DFT results

When SnMgSeTe (P63mc) is calculated with DFT-LDA, the volume is 29.4 Å³/atom.
We ran EAM (force field) on Ag2Ta3 (I4/mmm) (remark: doubtful: it relaxed to a cell whose proportions differ from the given one's by over 8%; without LO-TO splitting) and found that its top optical phonon is 153 cm-1.
When CTe2 (P42/mnm) is calculated with DFT-LDA, the calculated band gap is 1.30 eV.
When HfBi12O20 (I23) (biaxial ε∥ = +2.4%, (001) plane) is calculated with PET-OMAD-S (machine-learned potential), the energy relative to the unstrained cell is 7.250 meV/atom and the mean in-plane stress, positive in tension is 2.855 GPa.
We ran r²SCAN+D3(BJ) on FeYI (P-3m1) (constrained to the YGaI lattice) and found that its mean distance to the nearest neighbour is 2.871 Å and its mean distance from the Fe site to its 3 nearest neighbours is 2.399 Å.
We ran MACE-MPA-0 (machine-learned potential) on Ir5Ni2Ge4 (P3m1) and found that its volume is 14.7 Å³/atom.
We ran GGA-PBEsol on Cs2LiBiCl6 (Fm-3m) (on the lattice of Cs2LiInCl6) and found that its mean distance to the nearest neighbour is 2.705 Å and its mean distance from the Bi site to its 6 nearest neighbours is 2.655 Å.
When Ru3V2Y (P4/mmm) (external pressure of 6 GPa) is calculated with MACE-MPA-0 (machine-learned potential), the volume is 15.3 Å³/atom.